First-principles data

[r2SCAN] Ba3AuGa in Fmmm, Va_Ba^× defect (4-fold site), 30-atom simulation cell, with respect to the elemental phases: defect formation energy = 1.10 eV
[PBEsol] YAgPd6O8 in Pm-3, O_i^× defect, 32-atom simulation cell, with respect to the elemental phases: defect formation energy = 2.35 eV